We ran r2SCAN molecular dynamics on the recoil ejection of Ti from the surface of bare TiN(111), ending in Ti (kick along the outward normal to the Ti atom, which has 3 Ti-N bonds to the surface and is outermost, 0.93 nm² cell at 0 K, one trajectory after a recoil of 7.34 eV) and found that its greatest force pulling the Ti back is 3.54 eV/Å, its rise of the Ti at the greatest force is 0.70 Å, its angle of its flight from the normal (as the Ti comes clear) is 0 degrees, its kinetic energy of its lateral motion (as the Ti comes clear) is 0.00 eV, its kinetic energy of the slab (as the Ti comes clear) is 0.42 eV and its largest displacement in the slab (as the Ti comes clear) is 0.09 Å.